| Crystal | Space group | Case | Theory | Result |
|---|---|---|---|---|
| H-LaBO$_3$ | P2$_1$/m, no. 11 | Be incorporated on the B sublattice (Be$_{B}$) | r2SCAN with HSE06 band edges | ZPL energy for electron capture by the 0 charge state 5.23 eV; structural relaxation energy after a defect of charge 0 captures an electron 1.53 eV; average phonon energy ⟨ħω⟩ for electron trapping at a defect of charge 0 63 meV; lower bound on the Huang–Rhys factor S for electron capture in charge state 0 24.3; classical nonradiative multiphonon (NMP) barrier for electron capture in charge state 0 2.25 eV; emission peak energy for radiative electron capture in charge state 0 3.70 eV |
| Ti$_2$CN | P4/mmm, no. 123 | (110)-oriented surface, Ti$_2$CN-terminated, with Ti$_2$CN beneath | r2SCAN | surface energy per unit area 1.6 J/m^2 |